Calculated properties

- α-cristobalite SiO2(101) at 4.9 OCH3/nm², etch step (*O)3Si(OCH3) + HF(g) + HF(g) → (*O)2SiF(OCH3) + *OH + HF(g) (HF breaking the Si-O back bond, with a second HF as the proton's relay), periodic slab with a lateral area of 1.63 nm²: r²SCAN+rVV10 highest occupied level of the slab relative to the vacuum level before reaction -6.72 eV, E_LUMO (slab, before reaction, vs. vacuum) -0.48 eV, μ⊥(TS) − μ⊥(initial surface) per cell, positive toward the vacuum -0.16 e Å